Simulation summary

MACE-MPA-0 (machine-learned potential) predicts that GeSnSSe (space group P4/mmm) has a volume of 24 Å³ per atom.

HSE06 gives a sheet of Cr2I2ClBr3 (-0.5% biaxial strain in its plane) (remark: doubtful) an electron affinity of 4.6 eV.

PBE+D3(BJ) predicts that Janus SnSSe (space group P3m1) (+2.4% uniaxial strain along [11-20]) (remark: without LO-TO splitting) has a highest zone-center phonon of 300 cm⁻¹.

GGA-PBEsol gives Sn4PbS5 (space group I4/mmm) (+1.6% biaxial strain in the (001) plane) a strain normal to the (001) plane of -0.324 %.